Computed values

Q: What does r2SCAN give for the (151) surface of TaMoB [Cmcm]?
A: The surface energy is 3.40 J/m².

Task: estimate the r2SCAN result for Ga₆Fe₇ [R3̄m].
Answer: energy of formation -0.08 eV per atom